Simulation summary

MgO (Fm-3m), Na on Mg's site next to a vacancy of Mg, charge +1, spin 2, about C2v symmetry, nucleus: Na with 6 O at 2.21 to 2.25 Å, part of the defect, 2.25 Å from the atom with the most spin; DD-PBE0 on HSE06 geometries; ²³Na quadrupolar coupling constant CQ: -2.41 MHz; integrated spin magnetization in the atom's Voronoi volume: -0.002 electrons